| crystal | space group | system | functional | remark | binding energy to the dislocation (positive = attractive) at a Fermi level 0.23 eV above the VBM [eV] | binding energy to the dislocation (positive = attractive) at a Fermi level 0.93 eV above the VBM [eV] |
|---|---|---|---|---|---|---|
| Si | Fd-3m | interstitial F at the Lomer edge dislocation, Burgers vector 1/2⟨110⟩, line along ⟨110⟩, glide plane (001), core structure: 5/7 ring, one defect per 15.4 Å of line | HSE06 on r2SCAN geometries | the same calculation in r2SCAN missed its lab check; the crystal between the cell's cores is strongly sheared | 1.19 | 1.40 |